DFT (PBEsol) run on SnPbSeTe (P4/nmm), (100) surface, 4.4 Å film finished: surface energy = 0.26 J/m2
DFT (LDA) run on NZr (10-10) (P63/mmc, No. 194), d_slab = 5.5 Å (remark: doubtful: it includes the strain energy of another functional's geometry) finished: surface energy = 1.91 J/m2
PET-OMAD-S (machine-learned potential) run on B2 ClK (1 1 0), d_slab = 10.6 Å finished: surface energy = 0.21 J/m2; vs experiment: ClK (Fm-3m): surface energy = 0.11 J/m² (298 K)
EAM (force field) run on Ta2W3 (Fmmm), (010) surface, 6.8 Å film finished: surface energy = 2.30 J/m2
DFT (PBE) run on Ti (P6/mmm), (0001) surface, 7.5 Å film finished: surface energy = 2.46 J/m2; vs experiment: Ti (phase not stated): mean surface energy = 1.7 J/m² (high temperature, printed temperature unit doubtful)
MACE-MPA-0 (machine-learned potential) run on CoGePdSi (0 0 1) (P21, No. 4), d_slab = 9.4 Å finished: surface energy = 1.00 J/m2
PBE+D3 run on chalcopyrite CuInS2 (1 1 0), d_slab = 9.9 Å (remark: doubtful: it includes the strain energy of another functional's geometry) finished: surface energy = 0.66 J/m2
DFT (PBE) run on TaSiC2 (P3m1), (11-20) surface, 4.8 Å film finished: surface energy = 1.89 J/m2
DFT (PBE) run on SiTa2V3 (10-10) (P63/mmc, No. 194), d_slab = 8.6 Å finished: surface energy = 2.74 J/m2
revPBE+D3(BJ) run on 3R-CuInO2 (10-10), d_slab = 6.8 Å (remark: doubtful: it includes the strain energy of another functional's geometry) finished: surface energy = 1.56 J/m2
DFT (PBE) run on PdSb2 (Pa-3), (111) surface, 7.5 Å film (remark: doubtful: it includes the strain energy of another functional's geometry) finished: surface energy = 0.88 J/m2
DFT (PBE) run on B2NP (R3m), (11-20) surface, 5.8 Å film (remark: doubtful: it includes the strain energy of another functional's geometry) finished: surface energy = -0.04 J/m2
DFT (r2SCAN) run on Bi2O2Se (1 0 1) (I4/mmm, No. 139), d_slab = 11.2 Å (remark: doubtful: it includes the strain energy of another functional's geometry) finished: surface energy = 0.48 J/m2
MACE-MPA-0 (machine-learned potential) run on pyrite-type As2Pd (0 0 1), d_slab = 6.0 Å finished: surface energy = 0.64 J/m2
DFT (PBEsol) run on Au (1 1 0) (Im-3m, No. 229), d_slab = 4.7 Å (remark: doubtful: it includes the strain energy of another functional's geometry) finished: surface energy = 1.14 J/m2; vs experiment: Au (Fm-3m): mean surface energy = 1.41 J/m² (near melting point)
DFT (PBEsol) run on β-tin-type InSb (I-4m2), (100) surface, 14.5 Å film finished: surface energy = 0.41 J/m2
DFT (PBE) run on hexagonal Cl3La (0001) (P63/m, No. 176), d_slab = 8.8 Å finished: surface energy = 0.27 J/m2
SevenNet-0 (machine-learned potential) run on ordered ZnS0.5Te0.5 (11-20) (R3m, No. 160), d_slab = 4.0 Å finished: surface energy = 0.12 J/m2
DFT (PBE) run on NiTe4V (0 1 0) (P21/m, No. 11), d_slab = 3.6 Å (remark: doubtful: it includes the strain energy of another functional's geometry) finished: surface energy = 0.19 J/m2
DFT (PBE) run on B2FeNi (0 1 0) (Pmn21, No. 31), d_slab = 10.2 Å (remark: doubtful: it includes the strain energy of another functional's geometry) finished: surface energy = 2.44 J/m2
DFT (PBEsol) run on WC-type NTa (11-20), d_slab = 4.4 Å finished: surface energy = 3.52 J/m2
DFT (LDA) run on GaIn2N3 (1 0 0) (Cmc21, No. 36), d_slab = 10.4 Å (remark: doubtful: it includes the strain energy of another functional's geometry) finished: surface energy = 1.71 J/m2
DFT (PBE) run on Fe (Fm-3m), (111) surface, 9.8 Å film (remark: doubtful) finished: surface energy = 2.71 J/m2; vs experiment: Fe (bcc, Im-3m): mean surface energy = 2.1 J/m²
DFT (PBE) run on hcp Sr (10-10), d_slab = 10.9 Å (remark: doubtful: it includes the strain energy of another functional's geometry) finished: surface energy = 0.36 J/m2